ZnRu$_{2}$Ca$_{2}$ in Immm by PBEsol -> mean atomic volume 20.1 Å³/atom
NiRuMoW in Pmm2 by RPA@r2SCAN -> ΔE$_{f}$ 0.07 eV atom⁻¹
GaNiCo$_{2}$ in P4/mmm by LDA -> wavenumber of the lowest-lying optical phonon at the Brillouin zone centre (negative if imaginary) 170.6 cm-1
Pb$_{2}$CaTe$_{3}$ in Immm, +0.5% strain applied along the [010] axis by PET-OMat-S (machine-learned potential) -> strain energy 0.248 meV atom⁻¹, σ (uniaxial, tension positive) 0.450 GPa
GaCuSiTe$_{4}$ in I-4, at the lattice parameters of CuInSiTe$_{4}$ by mTASK -> directionally averaged hole effective mass (harmonic mean) 0.570 m0
Cu$_{3}$Ti$_{2}$ in I4/mmm, +0.5% (001) biaxial strain by HSE06 -> density of states N(E) averaged over approximately E$_{F}$ ± 0.2 eV 0.408 states/eV per atom, degree of spin polarisation around E$_{F}$ -9.30 %
CdZnNaKSbP in P3m1 by PBEsol -> mean atomic volume 26.1 Å³/atom
CdCr$_{2}$C in R3m by LDA (remark: doubtful: it includes the strain energy of another functional's geometry) -> ΔE$_{f}$ 0.10 eV atom⁻¹
C$_{4}$H$_{5}$N$_{3}$Se in P-1, pressurized to 1.5 GPa by rVV10 (remark: doubtful: the cell isn't fully relaxed) -> mean atomic volume 10.0 Å³/atom
ZrTi$_{3}$O$_{8}$ in P-42m by SCAN+rVV10 -> mean atomic volume 10.1 Å³/atom
Ir$_{10}$VTa in Imm2, +3.6% (001) biaxial strain by PET-OMat-S (machine-learned potential) -> strain energy 64.84 meV atom⁻¹, mean in-plane stress (negative in compression) 18.60 GPa
Pt$_{8}$Co$_{4}$Fe in C2/m, pressurized to 8 GPa by PBEsol -> mean atomic volume 13.2 Å³/atom